DFT results

Crystal; Symmetry; Case; Functional; Remark; E_f [eV]
Zn5Se3Te2; R3m; neutral Se(Te) (site 1 of 2), 40-atom cell, from the pure elements; DFT-PBEsol; -; -0.60
SrCa2YPt intermetallic; P4/mmm; neutral Vac(Y), 30-atom cell, from the pure elements; DFT-HSE06; doubtful: it includes the strain energy of another functional's geometry; 1.51
barium iridium tin silicide (Ba2Ir2SnSi); P4mm; neutral Vac(Si), 24-atom cell, from the pure elements; DFT-PBEsol; -; 3.73
scandium zinc gallium oxide (ScZn3GaO6); R3m; neutral Vac(Zn) (site 3 of 3), 33-atom cell, from the pure elements; DFT-HSE06; doubtful: it includes the strain energy of another functional's geometry; 7.14
CaMgIn intermetallic; I4/mmm; neutral O(i), 30-atom cell, from the pure elements; DFT-PBEsol; -; -4.47
Pd9CuIn2 intermetallic; P4/mmm; neutral Vac(Pd) (site 4 of 4), 24-atom cell, from the pure elements; BEEF-vdW; doubtful: it includes the strain energy of another functional's geometry; 0.73
Y2Pt3AgGe4; P-4m2; neutral Pt vacancy (4-fold site), 30-atom cell, from the pure elements; rMS-RPBEl; doubtful: it includes the strain energy of another functional's geometry; 2.02
InAl3PAs3; Pm; neutral P(i), 32-atom cell, from the pure elements; DFT-HSE06; doubtful: it includes the strain energy of another functional's geometry; 3.23